DFT results

formula & space group & case & theory & remark & result \\
\hline
V$_{2}$MoO$_{8}$ (vanadium molybdenum oxide) & - & free-standing 2D crystal & PW91 & doubtful & ionization energy 8.46 eV \\
Al$_{2}$NP & R3m & - & PET-OMat-S (machine-learned potential) & - & formation energy from the elements -0.70 eV per atom \\